Crystal	Space group	Theory	Formation energy [eV/atom]
Li2CdSi	P-6m2	r2SCAN	0.31